First-principles data

We ran r2SCAN on Ca3CuIn3Sn2 [P-62m] and found that its real dielectric function ε_1(633 nm) is -8.9 and its Im(ε) at 633 nm is 29.

When Y3Ru2Ga4 [C2/m] is calculated with r2SCAN, the real dielectric function ε_1(633 nm) is -0.58 and the Im(ε) at 633 nm is 18.